Calculated properties

1. IrI3/IrAl(110) with mixed Al/Ir termination: optB88-vdW//rev-vdW-DF2 (remark: the same calculation in rev-vdW-DF2 missed its lab check on binding energies; some starts fell apart, so it may be short-lived) ΔG of adsorption at 200 °C and a pressure of 10 Pa, harmonic adsorbate model -4.16 eV, ΔG of adsorption at 300 °C and a pressure of 10 Pa, harmonic adsorbate model -3.86 eV, ΔG of adsorption at 400 °C and a pressure of 10 Pa, harmonic adsorbate model -3.55 eV
2. AlF3 adsorbed on the Mo (110) facet: RPBE//rev-vdW-DF2 (remark: the same calculation in rev-vdW-DF2 missed its lab check on binding energies) ΔG of adsorption at 200 °C and a pressure of 10 Pa, harmonic adsorbate model -0.06 eV, ΔG of adsorption at 300 °C and a pressure of 10 Pa, harmonic adsorbate model 0.18 eV, ΔG of adsorption at 400 °C and a pressure of 10 Pa, harmonic adsorbate model 0.42 eV